Simulation summary

Crystal & Space group & Case & Theory & Result \\
\hline
Cs2NaBiCl6 & Fm-3m & I-on-Cl substitution (I_{Cl}), site fraction 1/18 & r2SCAN meta-GGA & substitution energy E_sub 1.05 eV \\
Cd3SSeTe & P63mc & (10-10) surface, 11.3 Å film & DFT (PBEsol) & E_vac − E_CBM 4.41 eV \\